Calculated properties

DFT (r2SCAN) gives the (11-20) surface of Al2C (P-3m1) (6.2 Å film) a specific surface energy of 1.96 J m⁻².
DFT (r2SCAN) gives AsGa4NP2(010) surface (No. 8) (slab thickness = 3.7 Å) a specific surface energy of 0.55 J m⁻².
DFT (r2SCAN) predicts that the (010) surface of Sr3In4Ga2 (C2/m) (4.9 Å film) has a specific surface energy of 0.73 J m⁻².
DFT (LDA) predicts that GeSc6Te5(010) surface (No. 12) (slab thickness = 18.3 Å) (remark: doubtful: it includes the strain energy of another functional's geometry) has a specific surface energy of 0.81 J m⁻².
vdW-DF2 gives Al2CuNi(110) surface (No. 225) (slab thickness = 10.3 Å) (remark: doubtful: it includes the strain energy of another functional's geometry) a specific surface energy of 0.74 J m⁻².
optB88-vdW predicts that the (100) surface of Cs2CuAuCl6 (I4/mmm) (3.6 Å film) (remark: doubtful: it includes the strain energy of another functional's geometry) has a specific surface energy of 0.26 J m⁻².
DFT (PBEsol) gives Cu3Au-type Ir3V(311) surface (slab thickness = 3.4 Å) a specific surface energy of 3.49 J m⁻².
DFT (PBEsol) predicts that monoclinic O3Y2(001) surface (slab thickness = 14.0 Å) has a specific surface energy of 2.33 J m⁻². When O3Y2 (monoclinic, C2/m) is measured, the mean surface energy is 2.78 J/m² (surface enthalpy).
r2SCAN+SOC predicts that GaIn2La3(10-10) surface (No. 164) (slab thickness = 9.4 Å) (remark: doubtful: it includes the strain energy of another functional's geometry) has a specific surface energy of 0.89 J m⁻².
DFT (r2SCAN) gives the (010) surface of ScTi2N2 (Immm) (8.2 Å film) a specific surface energy of 1.84 J m⁻².
DFT (r2SCAN) predicts that the (11-20) surface of Ca4Ag2ZnGa (R-3m) (10.3 Å film) has a specific surface energy of 0.71 J m⁻².
DFT (r2SCAN) predicts that Al5As2P2Sb(11-20) surface (No. 160) (slab thickness = 4.0 Å) has a specific surface energy of 0.64 J m⁻².
DFT (PBEsol) gives NbPt5V4(110) surface (No. 123) (slab thickness = 7.6 Å) a specific surface energy of 2.91 J m⁻².
r2SCAN+D3(BJ)-ATM predicts that the (110) surface of HfWO4 (I41md) (4.8 Å film) has a specific surface energy of 1.63 J m⁻².
hybrid DFT (HSE06) predicts that the (11-20) surface of Pt4Cu3Al3 (P3m1) (8.3 Å film) (remark: doubtful: it includes the strain energy of another functional's geometry) has a specific surface energy of 1.31 J m⁻².
PBEsol+SOC predicts that the (110) surface of TiRuFeGe (F-43m) (4.2 Å film) (remark: doubtful: it includes the strain energy of another functional's geometry) has a specific surface energy of 2.34 J m⁻².